DFT results

crystal	symmetry	case	theory	remark	result	experiment
CuInSnS$_4$	Imma, No. 74	-	r2SCAN+rVV10	-	shear modulus μ 36 GPa; Young's modulus of elasticity 94 GPa	-
CdZnSi2As4	I-4	Ge on As's site	the study of a defect (r2SCAN, against HSE06's band edges)	-	E$_{form}$ (mid-gap Fermi level, growth conditions favoring the defect) 0.68 eV; defect formation energy E$_f$ (most stable site, E$_F$ at mid-gap, growth conditions favoring the defect) 0.68 eV	-
Li$_2$TaNbO$_6$	R3, No. 146	-	G0W0@r2SCAN, before the exciton	-	calculated fundamental gap from G0W0 without electron–hole interaction 5.51 eV	-
RuPd15B8	Cm	-	r2SCAN meta-GGA	-	K$_0$ 187 GPa	-
PdAuPb	Cmcm	(130) surface	r2SCAN meta-GGA	-	WF 4.32 eV	-
MgCdGe$_2$P$_4$	I$\bar{4}$, No. 82	-	r2SCAN meta-GGA	-	E$_{form}$ -0.29 eV per atom	-
TiCd	P4/nmm, No. 129	(0 0 1) surface	r2SCAN meta-GGA	on (001), next to Cd	E$_{FS}$(H$_2$O dissociation, adjacent fragments, r²SCAN) -0.15 eV	-
Cu2CdSnTe4	I-4	-	r2SCAN meta-GGA	-	volume per atom 30.2 Å³/atom	-
MgSc$_2$Te$_4$	C2/m, No. 12	-	r2SCAN+rVV10	-	net magnetization 0.00 μ_B/atom	-
Zr$_2$Rh	I4/mmm, No. 139	-	r2SCAN meta-GGA	-	E$_{form}$ -0.59 eV per atom	-
Cd$_4$Te$_3$S	P$\bar{4}$3m, No. 215	-	r2SCAN+rVV10	-	volume per atom 32.0 Å³/atom	-
chalcopyrite silver thioaluminate	-	no spin	r2SCAN+rVV10	-	E$_{form}$ -0.90 eV per atom	-
CaV$_3$O$_8$	P2$_1$/m, No. 11	(1 0 $\bar{1}$) surface, on: cation	r2SCAN+U	-	H$_2$O adsorption energy (ΔE$_{ads}$) at a cationic metal or metalloid center -0.81 eV; NH$_3$ adsorption energy (ΔE$_{ads}$) at a cationic metal or metalloid center -0.95 eV; adsorption energy difference (H$_2$O minus NH$_3$) at a metal or metalloid cation site 0.14 eV	-
AgAuS2	C2/m	-	r2SCAN meta-GGA	-	E$_{form}$ -0.12 eV per atom	-
La2Bi2Ti3O12	Pc	-	r2SCAN meta-GGA	-	net magnetization 0.00 μ_B/atom	-
Mg$_2$Ge$_2$As$_3$P	C2, No. 5	-	DD-RSH-CAM with spin-orbit coupling	-	calculated smallest vertical gap relative to the band gap E$_g$, both from DD-RSH-CAM 0.00 eV	-
Ca$_7$MgGe$_{16}$O$_{40}$	P1, No. 1	-	HSE06 hybrid DFT	-	calculated band gap including spin-orbit coupling 4.60 eV; density 4.85 g cm⁻³; ΔE vs. competing phases 17 meV/atom	-
Bi4Ge5IrO18	Pm	-	r2SCAN meta-GGA	-	volume per atom 14.8 Å³/atom	-
Ta$_2$WBe$_2$	P4/mbm, No. 127	-	r2SCAN meta-GGA	-	E$_{ad}$ of F using r²SCAN -2.196 eV	-
Hf$_2$HgN	Cmcm, No. 63	-	r2SCAN meta-GGA	-	net magnetization 0.00 μ_B/atom	-
NiSi64	R-3m	interstitial Co	the study of a defect (r2SCAN, against HSE06's band edges)	-	E$_{form}$ (mid-gap Fermi level, growth conditions favoring the defect) 2.58 eV; interstitial E$_f$ at E$_F$ = E$_g$/2 (elemental chemical potential) 1.10 eV	-
CaBeSi2N4	I-4	(101) surface	r2SCAN meta-GGA	may be polar	surface energy 0.93 J/m2	-
BaVN$_2$	P4/nmm, No. 129	-	r2SCAN meta-GGA	-	shear modulus μ 41 GPa; Young's modulus of elasticity 108 GPa	-
wolframite indium orthotantalate	-	-	G0W0 with spin-orbit coupling	-	calculated band gap 5.69 eV	-
Pt$_2$CuAl	P4/mmm, No. 123	neutral vacancy on the Cu sublattice	r2SCAN meta-GGA	-	change in total supercell magnetisation on introducing a vacancy 0.00 μB	-
CuAu-I ordered InGaAs$_2$	-	-	HSE06 with spin-orbit coupling where it matters, at 300 K	-	valence-band DOS effective mass m$_d$* from HSE06 0.31 m0	-
TmBi2O4I	P4/mmm	-	HSE06 hybrid DFT	4f levels left out	calculated E$_g$ (direct) 2.83 eV	-
SrSn$_3$	R$\bar{3}$m, No. 166	-	r2SCAN+rVV10	-	shear modulus μ 17 GPa; Young's modulus of elasticity 45 GPa	-
Ag$_2$In$_2$SeS$_3$	C2, No. 5	(1 0 1) surface	the study of adsorption in HSE06 (starting from r2SCAN+rVV10's structures)	-	CO adsorption energy (HSE06) -0.20 eV	-
delafossite copper(I) ferrite	-	-	r2SCAN meta-GGA	-	density 5.55 g cm⁻³; ΔE vs. competing phases 32 meV/atom; E$_{coh}$ 4.78 eV per atom	density 5.41 g/cm³ (delafossite, natural mineral)
Ca$_3$FeAlZr$_2$SiO$_{12}$	I$\bar{4}$2d, No. 122	-	r2SCAN+U	-	volume per atom 12.3 Å³/atom	-
Hf$_4$BN$_2$	C2/m, No. 12	(0 0 1) surface	r2SCAN meta-GGA	-	WF 3.53 eV	-